When orthorhombic Co4VGe (Pmc2_1, #26) is calculated with WC (remark: doubtful: it includes the strain energy of another functional's geometry), the formation energy from the elements is -0.20 eV/atom.

When orthorhombic Al3B4N5As2 (Imm2, #44) is calculated with r²SCAN, the mean density of states in a window of roughly ±0.4 eV centred on EF is 0.109 states/eV per atom.